Calculated properties

Task: estimate the HSE result for Ag$_{5}$SnSb (P4/mmm) (remark: without LO-TO splitting).
Answer: highest optical phonon frequency at Γ 153 cm^-1

Task: estimate the PET-OMat-S (machine-learned potential) result for NiCu$_{3}$Mg$_{2}$ (P$\bar{3}$m1) (remark: without LO-TO splitting).
Answer: highest optical phonon frequency at Γ 274 cm^-1